Simulation summary

compound & space group & system & theory & remark & step-step repulsion coefficient A (in an energy per length of A/w² for terraces of width w) [meV Å] \\
\hline
nickel disilicide & - & close-packed ledge of type A, with a fourfold microfacet, on (111)-oriented surfaces, fluorite structure, unreconstructed, one layer high & r²SCAN+rVV10 on rescaled PBEsol geometries & not checked against measurements; not resolved from the numerical error & -798 \\
cubic copper & No. 225 & surface step with line direction [1-12] on the (110) plane, unreconstructed, one layer high & LDA on rescaled PBEsol geometries & not checked against measurements; not resolved from the numerical error & 2 \\